LDA gives the (100) surface of TiSiO4 (No. 65) (9.4 Å thick film) an electron affinity of 7.19 eV. GGA-PBE gives the (10-10) surface of AgLiCl2 (No. 166) (7.5 Å thick film) an electron affinity of 4.01 eV.